{"compound": "Mg2SiSe4", "space_group": "I-42m", "method": "PBEsol", "volume [Å³/atom]": 26.4}
{"compound": "CdSnAsSb", "space_group": "R3m", "system": "ε_[0001] = +1.5%, uniaxial", "method": "rSCAN", "volume [Å³/atom]": 32.0}